First-principles data

Task: estimate the r2SCAN+U result for FePO4·2H2O (P21/c, #14).
Answer: one-dimensional rms displacement of Fe atoms at 298 K 0.077 Å, one-dimensional rms displacement of H atoms at 298 K 0.169 Å, one-dimensional rms displacement of P atoms at 298 K 0.072 Å and one-dimensional rms displacement of O atoms at 298 K 0.107 Å

Task: estimate the r2SCAN meta-GGA result for Na3Sc2(BO3)3 (R-3c, #167).
Answer: calculated direct gap Eg^dir 4.25 eV

Task: estimate the HSE06+SOC result for MgGeSe2 (P-3m1, #164).
Answer: thermoelectric power of the undoped crystal at 900 K -340 μV K⁻¹

Q: What does HSE06+SOC give for holes in YMgCuP2 (P3m1)?
A: The Seebeck coefficient (1e+18 cm⁻³ doping, 600 K) is 520 μV K⁻¹, the Seebeck coefficient (1e+19 cm⁻³ doping, 600 K) is 326 μV K⁻¹, the Seebeck coefficient (1e+20 cm⁻³ doping, 600 K) is 147 μV K⁻¹ and the Seebeck coefficient (1e+21 cm⁻³ doping, 600 K) is 54 μV K⁻¹.